Sn2CGe (P63mc); PET-OMat-S (machine-learned potential); lowest optical phonon frequency at Γ (imaginary shown as negative) 34.76 cm^-1
HfSi5C4Ge2 (P3m1); PET-MAD-S 1.6 (machine-learned potential); lowest optical phonon frequency at Γ (imaginary shown as negative) 24.78 cm^-1
InBAl3N5 (R3m); r²SCAN; V/N 10.5 Å³/atom
VGe2 (I4/mmm); mBEEF; mean density of states in a window of roughly ±0.2 eV centred on E_F 0.417 states/eV per atom; average Fermi velocity 5.021 10⁵ m/s
Mg6AgGa2 (P-62m); MS-B86bl; ΔH_f -0.17 eV per atom
SrAlGaGe2O8 (P3); r²SCAN; effective mass of electrons 0.43 mₑ
ScPt2Zn3 (P6/mmm); WC; V/N 15.8 Å³/atom
Hf3GeO8 (Pmmm); GGA-PBEsol; lowest optical phonon frequency at Γ (imaginary shown as negative) 55.12 cm^-1
Sc2NbZn (P4/mmm), biaxial ε_∥ = -2.4%, (100) plane; TPSS; mean density of states in a window of roughly ±0.2 eV centred on E_F 0.877 states/eV per atom; average Fermi velocity 3.062 10⁵ m/s
Rb2LiLuF6 (Fm-3m); PET-MAD-S 1.6 (machine-learned potential); Voigt–Reuss–Hill shear modulus 22.76 GPa; Young's modulus E in the Hill approximation 58.61 GPa; C11 64.70 GPa; C12 36.61 GPa; C44 31.46 GPa; Poisson's ratio (Hill) 0.287
Ir5In (P-62m), using the Pt5In cell parameters; GGA-PBEsol; ab-plane electron-phonon resistivity at 300 K 48.89 μΩ-cm; phonon-induced electrical resistivity in the c direction at 300 K 24.77 μΩ-cm; electron-phonon coupling constant λ 0.385; electron mean free path (EMFP) at 300 K 3.684 nm
BaSr2SnC (P4/mmm); HSE06; lowest optical phonon frequency at Γ (imaginary shown as negative) 67.45 cm^-1
Ti3W2 (R-3m); BEEF-vdW; V/N 16.5 Å³/atom
ZrMo2N3 (P4/mmm); PET-OMat-S (machine-learned potential); V/N 10.9 Å³/atom
Hg3NBr3 (Pm); HSE06; lowest optical phonon frequency at Γ (imaginary shown as negative) 17.43 cm^-1
AgIr2Sn2 (P-3m1); GGA-PBEsol; compression modulus 158 GPa
TaNiCu4 (F-43m); HISS; calculated band-gap energy 0.00 eV
Ti2TaAl5 (Pmmm); PET-OMAD-S (machine-learned potential); V/N 15.7 Å³/atom
BaSbAsO6 (P312); r²SCAN; effective mass of electrons 0.45 mₑ
2H-BaNiO3, -3% uniaxial deformation along [0001], cell otherwise fixed; HSE06; calculated band-gap energy 3.31 eV
KLi2SbS4 (I-42m); GGA-PBEsol; C13 17.97 GPa; C33 28.44 GPa; C44 14.76 GPa; Poisson's ratio (Hill) 0.275; longitudinal acoustic velocity (polycrystalline average) 4.128 km s⁻¹; transverse sound velocity v_t of the polycrystalline aggregate 2.301 km s⁻¹
SnGeSiO6 (P312), -1.5% biaxial strain in the (0001) plane; rigid-ion Morse (force field); V/N 9.7 Å³/atom
Ga5N2As3 (I-4m2); GGA-PBEsol; V/N 17.4 Å³/atom
CaTi2O4-type MgAl2O4, +2.25% uniaxial deformation along [100], cell otherwise fixed; HSE06; calculated smallest direct gap 6.941 eV